DFT results

formula & symmetry & method & result \\
\hline
orthorhombic HgAg$_{2}$GeTe$_{2}$Se$_{2}$ & Fmm2, No. 42 & r2SCAN+rVV10 & interband ε2 (3 eV) 5.9; interband ε2 (5 eV) 6.6 \\
Mo2Ru5AlB2 & P4/mbm & r²SCAN & interband ε2 (0.5 eV) 47; interband ε2 (0.75 eV) 25; interband ε2 (1 eV) 27; interband ε2 (1.25 eV) 34; interband ε2 (1.5 eV) 41; interband ε2 (2 eV) 33 \\
AgZn2Ga & R3m & r²SCAN & interband ε2 (0.5 eV) 138; interband ε2 (0.75 eV) 92; interband ε2 (1 eV) 51; interband ε2 (1.25 eV) 28; interband ε2 (1.5 eV) 19; interband ε2 (2 eV) 26 \\
PtTe & P42/mmc & r2SCAN+rVV10 & interband ε2 (0.5 eV) 0.00; interband ε2 (0.75 eV) 0.49; interband ε2 (1 eV) 1.7; interband ε2 (1.25 eV) 5.4; interband ε2 (1.5 eV) 7.3; interband ε2 (2 eV) 14 \\
orthorhombic Rh$_{5}$NiTi$_{2}$ & Pbam, No. 55 & r²SCAN & interband ε2 (3 eV) 29; interband ε2 (5 eV) 6.8 \\
hexagonal CuHf$_{4}$C$_{3}$ & P6$_{3}$/mmc, No. 194 & r²SCAN & interband ε2 (3 eV) 11; interband ε2 (5 eV) 8.0 \\
YMnCo & Imma & r²SCAN & interband ε2 (0.5 eV) 45; interband ε2 (0.75 eV) 42; interband ε2 (1 eV) 47; interband ε2 (1.25 eV) 35; interband ε2 (1.5 eV) 27; interband ε2 (2 eV) 21 \\
tetragonal ZnCdPt$_{2}$ & P4/mmm, No. 123 & r²SCAN & interband ε2 (3 eV) 10; interband ε2 (5 eV) 6.9 \\
monoclinic AgZr$_{2}$ & C2/m, No. 12 & r²SCAN & interband ε2 (0.5 eV) 66; interband ε2 (0.75 eV) 46; interband ε2 (1 eV) 38; interband ε2 (1.25 eV) 35; interband ε2 (1.5 eV) 30; interband ε2 (2 eV) 25 \\
tetragonal Al$_{4}$Cu$_{9}$La & I4/mcm, No. 140 & r²SCAN & interband ε2 (0.5 eV) 108; interband ε2 (0.75 eV) 67; interband ε2 (1 eV) 43; interband ε2 (1.25 eV) 24; interband ε2 (1.5 eV) 20; interband ε2 (2 eV) 16 \\
Nb12PtZn3 & Pmmm & r²SCAN & interband ε2 (3 eV) 18; interband ε2 (5 eV) 10 \\
tetragonal NbTiSr$_{2}$O$_{6}$ & P4/mmm, No. 123 & r2SCAN+U & interband ε2 (3 eV) 0.11; interband ε2 (5 eV) 4.2 \\
hexagonal ZnNiCa & P6$_{3}$/mmc, No. 194 & r²SCAN & interband ε2 (3 eV) 8.7; interband ε2 (5 eV) 2.2 \\
ScFe2P2 & I4/mmm & r²SCAN & interband ε2 (0.5 eV) 33; interband ε2 (0.75 eV) 38; interband ε2 (1 eV) 25; interband ε2 (1.25 eV) 19; interband ε2 (1.5 eV) 19; interband ε2 (2 eV) 15 \\
HfZrMoZn & P4mm & r²SCAN & interband ε2 (0.5 eV) 77; interband ε2 (0.75 eV) 44; interband ε2 (1 eV) 24; interband ε2 (1.25 eV) 20; interband ε2 (1.5 eV) 16; interband ε2 (2 eV) 17 \\
LaPdGa & P-62m & r²SCAN & interband ε2 (3 eV) 9.6; interband ε2 (5 eV) 7.4 \\